H-covered Si(001)-2×1, strained by +1.5% in its plane, neutral Sn atom on Si's site, 2.44 nm² cell; r2SCAN+rVV10; Hirshfeld charge of the Sn atom (in the sixth atomic layer) 0.08 e; Hirshfeld charge of the Sn atom (in the ninth atomic layer) 0.08 e